Calculated properties

Task: estimate the r2SCAN result for Co1 Mn4 Ni3 (space group Fmm2) (remark: not the ground state; doubtful).
Answer: DOS within ~0.4 eV of E$_F$ 1.308 states/eV per atom, isotropic shear modulus μ (Hill approximation) 124.4 GPa, aggregate Young's modulus Y (VRH) 325.7 GPa, frequency of the highest optical mode at Γ in the computed cell 319.3 1/cm, Poisson's ratio (Hill) 0.309 and longitudinal sound velocity v$_l$ (polycrystalline) 6.994 km s⁻¹

Task: estimate the LDA result for Ag substituting for Pt in Pt2In3 (space group P-3m1) (16.7% Ag).
Answer: DOS within ~0.4 eV of E$_F$ 0.276 states/eV per atom

Q: What does PBEsol give for the point defect $\mathrm{P_{Ge}}$ (site 1 of 5) in C1 Ge5 Si3 Sn3 (space group Cm) (1 in 15)?
A: The DOS within ~0.4 eV of E$_F$ is 0.156 states/eV per atom.

Task: estimate the AM05 result for GaMgBi2 (space group P4/mmm) (remark: doubtful).
Answer: DOS within ~0.4 eV of E$_F$ 0.457 states/eV per atom

Q: What does BEEF-vdW give for Fe12 Ge2 In1 Zn1 (space group I4/mmm)?
A: The DOS within ~0.4 eV of E$_F$ is 0.589 states/eV per atom, the spin polarization around the Fermi energy is -46.42 % and the largest on-site spin moment is 2.468 μ_B.

Q: What does HSE06 give for the point defect $\mathrm{V_{S}}^{×}$ in B2 Nb4 S1 Sn1 (space group P-6m2) (32-atom cell)?
A: The DOS within ~0.4 eV of E$_F$ is 0.357 states/eV per atom.

Task: estimate the HSE06 result for Mg substituting for Ir in IrGe4 (space group P3121) (1 in 6).
Answer: DOS within ~0.4 eV of E$_F$ 0.234 states/eV per atom

Q: What does r2SCAN+SOC give for Ag substituting for W (15-fold site) in W5Si3 (space group C2/c) (1 in 20)?
A: The DOS within ~0.4 eV of E$_F$ is 0.520 states/eV per atom.

Q: What does HSE06+D3(BJ) give for the point defect $\mathrm{Bi_{S}}$ (site 4 of 4) in S2 Se2 V1 W1 (space group P1) (1 in 8) (remark: doubtful: the cells may differ in a second way, such as a distortion that only some of them made, so their differences needn't come from the stated change)?
A: The DOS within ~0.4 eV of E$_F$ is 0.254 states/eV per atom.

Q: What does HSE06 give for the point defect $\mathrm{Ni_{Ru}}$ in Mg1 Ru2 Sc3 (space group P4/mmm) (1 in 8)?
A: The DOS within ~0.4 eV of E$_F$ is 0.434 states/eV per atom.

Task: estimate the WC result for the point defect $\mathrm{V_{La}}^{×}$ (next to 4 Ag, 8 La and 1 Sr) in Ag1 La2 Sr1 (space group P4mm) (32-atom cell).
Answer: DOS within ~0.4 eV of E$_F$ 1.242 states/eV per atom

Q: What does PBEsol give for the point defect $\mathrm{Pt_{Pd}}$ in Cu6 Pd1 Zn1 (space group P-6m2) (1 in 6)?
A: The DOS within ~0.4 eV of E$_F$ is 0.333 states/eV per atom.

Task: estimate the HSE06 result for the point defect $\mathrm{O_{N}}$ (site 2 of 2) in As3 Ga6 N2 P1 (space group P1) (1 in 4).
Answer: DOS within ~0.4 eV of E$_F$ 0.095 states/eV per atom

Q: What does optB88-vdW give for the point defect $\mathrm{Pb_{Pd}}$ in Pd2 Ti1 (space group I4/mmm) (1 in 18)?
A: The DOS within ~0.4 eV of E$_F$ is 0.577 states/eV per atom.

Task: estimate the LDA result for S1 Se3 Sn1 Zr1 (space group P1).
Answer: DOS within ~0.4 eV of E$_F$ 0.337 states/eV per atom

Task: estimate the optB86b-vdW result for the point defect $\mathrm{V_{Zr}}^{×}$ in Cr3 Si1 Zr2 (space group P6$_3$/mmc) (36-atom cell).
Answer: DOS within ~0.4 eV of E$_F$ 0.937 states/eV per atom